AgZn3ScSe5 (C222_1, #20) by r2SCAN+rVV10 => mean atomic volume 24.2 A^3/atom
LuMoGe (P4/nmm, #129) by DFT (r2SCAN) => mean atomic volume 18.8 A^3/atom
AgCuPtS2 (P2_1/c, #14) by r2SCAN+rVV10 => formation energy from the elements -0.15 eV atom⁻¹
AuCrO2 (R-3m, #166) by r2SCAN+U+rVV10 => mass density 9.79 g/cm^3
Sr2NiGa5Si (Cmcm, #63) by PET-MAD, harmonic, on a structure that the potential relaxed and DFT didn't => MLIP-predicted lowest ω_opt(Γ) (< 0 if imaginary) 32 1/cm, highest zone-centre mode wavenumber from an ML force field neglecting LO/TO splitting 282 1/cm, lowest cell-doubling zone-boundary phonon frequency (MLIP, imaginary modes shown as negative) -37 1/cm, most negative phonon frequency (MLIP, 0 if no imaginary modes) -37 1/cm, highest phonon wavenumber calculated with a machine-learning force field 282 1/cm
NiCuAuSe (Pmm2) by r2SCAN+rVV10 => mass density 10.92 g/cm^3, E_compound − E_competing phases 113 meV/atom, crystal binding energy relative to isolated atoms 3.98 eV atom⁻¹, density of states at the Fermi energy 0.35 per eV per atom
Ti2NbCdC2 (P6_3/mmc, #194) by DFT (r2SCAN) => calculated electronic band gap 0.00 eV
Cs4Li2Cu4CoAlF24 (P2/m, #10) by r2SCAN+U (remark: the magnetic order is undecided) => maximum local magnetic moment 3.06 μ_B, saturation magnetization 0.09 T, energy of the lowest non-ferromagnetic order relative to the ferromagnetic state -59 meV per magnetic atom
BeO (F-43m) by hybrid DFT (HSE06) => calculated electronic band gap 8.68 eV; vs lab value: BeO (P63mc): band gap 10.6 eV
La2BiS (P6_3/mmc, #194) by DFT (r2SCAN) => G-modulus 34 GPa, modulus of elasticity 87 GPa
Ni3VO5 (P-1, #2) by r2SCAN+U => mass density 5.68 g/cm^3, E_compound − E_competing phases 34 meV/atom
NbNi3Se5 (P4/mmm, #123) by r2SCAN+rVV10 => mass density 7.22 g/cm^3, E_compound − E_competing phases 160 meV/atom, crystal binding energy relative to isolated atoms 4.32 eV atom⁻¹, density of states at the Fermi energy 0.24 per eV per atom
MgCd2FeSn2O8 (P222_1, #17) by r2SCAN+U => incompressibility 146 GPa
Hf3Ti4Fe16Sb (P-43m, #215) by DFT (r2SCAN) => mass density 8.69 g/cm^3, E_compound − E_competing phases 9 meV/atom, crystal binding energy relative to isolated atoms 5.01 eV atom⁻¹, density of states at the Fermi energy 0.49 per eV per atom
(0001)-oriented Sc3MgH6 surface (R-3m, #166) by DFT (r2SCAN) => surface energy γ 0.54 J/m2
(105)-oriented In2Ge2Te surface (I4_1/amd, #141) by r2SCAN+rVV10 => surface energy γ 0.67 J/m2